interstitial C near SiO2 on the (0001)/(000-1) faces of 4H-SiC, model 3 (0.6 Å into amorphous SiO2 from interface 2, C face (000-1) of 4H-SiC against SiO2, bonded to 1 C + 1 O at charge +2 and to 1 C + 1 H + 1 O + 1 Si at charge -2) was studied in r2SCAN meta-GGA (remark: one site in one model; a metastable level in HSE06; includes a wider rearrangement of the stack; the defect moves or rebonds away from this site; a charge may be bound only by the small cell; the same calculation in HSE06 missed its lab check), where its thermodynamic transition level ε(-1/-2) relative to the 4H-SiC valence band maximum equals 2.53 eV.